{"formula": "tetragonal Ag2HgI4", "xc": "r²SCAN+D4", "net magnetic moment μ [Bohr magnetons per atom]": 0.00}
{"formula": "orthorhombic Na2GdCl5", "sg": "No. 62", "xc": "r²SCAN+rVV10", "remark": "the magnetic order is undecided", "net magnetic moment μ [Bohr magnetons per atom]": 0.88}
{"formula": "tetragonal Be3CoO4", "sg": "No. 121", "xc": "r²SCAN+U", "net magnetic moment μ [Bohr magnetons per atom]": 0.00}
{"formula": "Ca2MgSi2O7", "sg": "C2/c", "xc": "r2SCAN", "net magnetic moment μ [Bohr magnetons per atom]": 0.00}
{"formula": "Na5Hg3", "sg": "P63/mcm", "xc": "PBE", "net magnetic moment μ [Bohr magnetons per atom]": 0.00}
{"formula": "cubic BaHgSe2", "sg": "No. 205", "xc": "r²SCAN+rVV10", "net magnetic moment μ [Bohr magnetons per atom]": 0.00}
{"formula": "He2NiO2", "sg": "R-3m", "xc": "r²SCAN+rVV10", "net magnetic moment μ [Bohr magnetons per atom]": 0.00}
{"formula": "tetragonal SrLa4Sb4Se", "sg": "No. 139", "xc": "r2SCAN", "net magnetic moment μ [Bohr magnetons per atom]": 0.00}
{"formula": "trigonal LiCuMgS2", "sg": "No. 164", "xc": "r²SCANh", "net magnetic moment μ [Bohr magnetons per atom]": 0.00}
{"formula": "orthorhombic Cs4AuCl5", "sg": "No. 38", "xc": "r²SCAN+rVV10", "net magnetic moment μ [Bohr magnetons per atom]": 0.00}
{"formula": "YRh8", "sg": "I4/mmm", "xc": "PBE", "net magnetic moment μ [Bohr magnetons per atom]": 0.00}
{"formula": "rhombohedral BaAcScHfO6", "sg": "No. 146", "xc": "HSE06", "net magnetic moment μ [Bohr magnetons per atom]": 0.00}
{"formula": "Ni4Sb", "sg": "I4/m", "xc": "r2SCAN", "net magnetic moment μ [Bohr magnetons per atom]": 0.00}
{"formula": "NdSmMg2Ag4", "sg": "P4/mmm", "xc": "PBE", "remark": "4f moments left out", "net magnetic moment μ [Bohr magnetons per atom]": 0.00}
{"formula": "Lu2Ru3B10", "sg": "P2/m", "xc": "PBE", "net magnetic moment μ [Bohr magnetons per atom]": 0.00}
{"formula": "monoclinic ordered In0.5Ga1.5Te3", "sg": "No. 8", "xc": "r2SCAN", "net magnetic moment μ [Bohr magnetons per atom]": 0.00}